Calculated properties

When RbAg₂SbTe₃ in Cm is calculated with r2SCAN+rVV10, the bulk modulus K is 32 GPa.
When Y2RuIrGa2 in Pmn21 is calculated with DFT (PBE), the bulk modulus K is 117 GPa.
When LuFe₃B₂ in P6/mmm (nonmagnetic calculation) is calculated with r2SCAN meta-GGA, the bulk modulus K is 233 GPa.
When AcAl₂Si₂ in I4/mmm is calculated with r2SCAN meta-GGA, the bulk modulus K is 64 GPa.